[r2SCAN] intermetallic Ta₅Hf₂ (I4/mmm, no. 139): density of states within about 0.2 eV of the Fermi level = 1.410 states/eV per atom
[r2SCAN] Pb₃Hg₂S₄Te (R3m, no. 160), at a pressure of 4 GPa: volume = 24.3 Å³ per atom
[r2SCAN] chromium platinum boride Cr₂PtB₂ (Immm, no. 71) (remark: not the ground state; doubtful): volume = 10.1 Å³ per atom
[HSE06] ErSH (P-6m2, no. 187): largest spin moment on one atom = 2.967 μB
[rVV10] CHBr₃ (P6₃, no. 173), at a pressure of 8 GPa: volume = 17.8 Å³ per atom
[r2SCAN] chalcopyrite CdSnAs2 (I-42d), +3% biaxial strain in the (001) plane, other dimensions held: energy relative to the unstrained cell = 17.37 meV/atom, mean in-plane stress, positive in tension = 3.186 GPa
[r2SCAN] molybdenum platinum silicide MoPt₃Si₂ (P4/mmm, no. 123): formation energy = -0.18 eV per atom
[HISS] C₃H₅N₉ (P-1, no. 2), +2% isotropic strain within the (001) plane: calculated smallest direct gap = 5.379 eV, hole mass (harmonic mean over directions) = 5.263 m_e
[TASK] mercury magnesium sulfide HgMg₄S₅ (I-4, no. 82), uniaxial ε_[110] = +4.5%, ε⊥ = 0: calculated band gap = 3.57 eV
[PBEsol+DMFT] intermetallic Ni₅Cu₃ (R-3m, no. 166): largest lasting moment of a d shell in the paramagnet = 0.321 μB, largest instantaneous moment of a d shell = 1.017 μB, mass enhancement of the quasiparticles = 2.133
[HISS+SOC] Y4PdCu2Zn (R-3m): calculated band gap = 0.00 eV
[r2SCAN] BiOI (bismuth(III) oxyiodide), free-standing 2D crystal: electron affinity = 4.71 eV